With r2SCAN+rVV10, we obtain for Ta3VSe8 (R-3m, #166) a density of states at the Fermi level with spin-orbit coupling of 0.34 per eV per atom.
Calculations on LaAg8Sn3 (P3m1, #156) with DFT (r2SCAN) yield a real part of the dielectric constant at a wavelength of 633 nm of -19 and an imaginary permittivity ε″ at 633 nm of 23.
Calculations on Sr3Au6Sn2Si (P-3m1, #164) with DFT (r2SCAN) yield a plasma frequency of 3.84 eV, a square root of the mean-square Fermi velocity of 6.51 ×10⁵ m/s, a product of electrical resistivity ρ and carrier mean free path λ of 23.5 ×10⁻¹⁶ Ω m², an ω_p,min of 3.62 eV, a plasma frequency along the direction where it is highest of 3.94 eV and a ρλ product along the best axis of 23.0 ×10⁻¹⁶ Ω m².
Calculations on Rb2LiCuCl4 (Fddd, #70) with r2SCAN+rVV10 yield a shortest Cu–Cl bond length of 2.31 Å, a shortest Li–Cl bond length of 2.34 Å and a shortest Rb–Cl bond length of 3.34 Å.